[rev-vdW-DF2] NbWMo2Se8 [P-6m2, #187], bismuth at the selenium position (Bi_Se) (site 4 of 4), 1 in 24: energy of substitution = 2.41 eV